Task: estimate the r2SCAN+rVV10 result for a Mo(110) coating on δ-MoN-type MoN(0001).
Answer: ideal work of separation (W_sep) 4.98 J/m², adhesion energy Wad (capped at twice the metal's surface energy) 4.98 J/m², θc 61.4 deg and equilibrium interfacial distance d0 0.983 Å

Q: What does r2SCAN+rVV10 give for a rhombohedral KPrTe2(10-14)/cubic InP(110) junction?
A: The separation work is 0.399 J/m², the shortest distance across the interface is 2.52 Å and the interface dipole barrier is -0.768 eV.

Task: estimate the r2SCAN+rVV10 result for an orthorhombic NiB(010)/cubic TaN(100) junction.
Answer: separation work 2.42 J/m², shortest distance across the interface 2.44 Å and Φ(NiB) − Φ(TaN) 2.05 eV

Task: estimate the r2SCAN+rVV10 result for Pm-3m BaZrO3(110) on Imma MgB7(010).
Answer: separation work 2.23 J/m², shortest distance across the interface 1.46 Å and interface dipole barrier -0.903 eV